Ba2 Cr1 O4 [P2$_{1}$/m] / hybrid DFT (HSE06) / maximum magnitude of the atomic-sphere moment μ(Cr): 1.51 μ_B
Ga4 Mg1 Rh1 [Pmma] / DFT (r2SCAN) / Rh 4d orbital occupancy per atom: 8.4 / occupied Rh 4d band center relative to the Fermi level: -3.33 eV / Ga 4s orbital occupancy per atom: 1.1 / occupied Ga 4s band center relative to the Fermi level: -6.66 eV / Ga 4p orbital occupancy per atom: 2.2 / occupied Ga 4p band center relative to the Fermi level: -3.86 eV
I4 Sn1 Tl2 [Cmmm] / r²SCAN+rVV10 / electron DOS effective mass: 0.92 m_e / effective density of states for electrons at T = 300 K: 2.2e+19 per cm³ / CB1–CB2 separation: 0.27 eV / effective mass of holes: 0.43 m_e / m*$_{DOS}$,h: 0.42 m_e / valence band effective density of states N$_{v}$ at 300 K: 6.8e+18 per cm³
CaMgGa2 [Pnma] / DFT (r2SCAN) / Ca 3d contribution to N(E$_{F}$) in states per eV per Ca atom: 0.39 / Ga 4s contribution to N(E$_{F}$) in states per eV per Ga atom: 0.037 / Ga 4p contribution to N(E$_{F}$) in states per eV per Ga atom: 0.47
Ga4 Ir5 W1 [P4/mmm] / DFT (r2SCAN) (remark: metallic, and in good metals electrons carry most of the heat) / B/G: 2.63 / longitudinal speed of sound: 4.86 km s⁻¹ / transverse sound velocity: 2.44 km s⁻¹ / mean acoustic wave velocity: 2.74 km s⁻¹ / Debye temperature T$_{D}$: 338 K / lower limit of lattice thermal conductivity: 0.93 W m-1 K-1
Al1 Ga4 Zn2 [R$\bar{3}$m] / DFT (r2SCAN) / Al 3p orbital occupancy per atom: 1.9 / occupied Al 3p band center relative to the Fermi level: -4.91 eV
La2 Mg6 Sn3 [P$\bar{6}$2m] / DFT (r2SCAN) / ε′(633 nm): -6.4 / imaginary relative permittivity (2nk) at 633 nm: 31
Ac2 Ce1 Cr1 O6 [Fm$\bar{3}$m] / r²SCAN+U / onset of interband transitions: 3.84 eV / solar absorptance of an opaque sample: 84 % / T$_{vis}$ of a 10 nm film: 89 % / mean ε2 over 800–2500 nm (interband only, no Drude term): 0.12